Simulation summary

PBEsol run on CdSiAsP (space group I2_12_12_1), 1 + 1 superlattice finished: formation energy = -0.14 eV/atom